First-principles data

1. WAg2Cu (space group I4/mmm), in the WRh2Cu lattice: HSEsol mean density of states in a window of roughly ±0.2 eV centred on E_F 0.479 states/eV per atom, average Fermi velocity 4.519 10⁵ m/s
2. Ta5Mo2 (space group R-3m): vdW-DF-cx volume per atom 17.0 Å^3/atom
3. LiNbO3-type MgSiO3: HSE06 calculated E_g (direct) 7.591 eV [experiment: MgSiO3 (enstatite, Pbca): band gap = 8.8 eV (300 K, normal-incidence specular reflectance)]
4. Hf2NbGa (space group P4/mmm): HISS calculated band gap 0.00 eV